First-principles data

LDA gives the (11-20) NiCo2Ru3 surface (space group P3m1) (film thickness 5.3 Å) (remark: doubtful: it includes the strain energy of another functional's geometry) an E_surf of 3.6 J/m².
PBEsol gives the (111) surface of Cu3Ge (space group Pm-3m) (14.8 Å film) an E_surf of 1.1 J/m².
mBEEF gives the (100) ordered MgS0.2Te0.8 surface (space group I-4m2) (film thickness 9.0 Å) (remark: doubtful: it includes the strain energy of another functional's geometry) an E_surf of 0.4 J/m².
rev-vdW-DF2 gives the (100) surface of CuZn3Ga (space group Cmcm) (8.6 Å film) (remark: doubtful: it includes the strain energy of another functional's geometry) an E_surf of 0.8 J/m².
r2SCAN+SOC gives the (10-11) surface of Au2Sn3 (space group R-3c) (5.9 Å film) (remark: doubtful: it includes the strain energy of another functional's geometry) an E_surf of 0.4 J/m².
r2SCAN predicts that the (100) FeCuSr2O3S surface (space group P4/nmm) (film thickness 3.8 Å) has an E_surf of 0.8 J/m².
MACE-MPA-0 (machine-learned potential) gives the (10-11) μ-Fe6Ta7 surface (film thickness 8.4 Å) an E_surf of 2.7 J/m².
PET-OMat-S (machine-learned potential) gives the (100) La3Si2C2 surface (space group I4/mmm) (film thickness 5.7 Å) an E_surf of 1.0 J/m².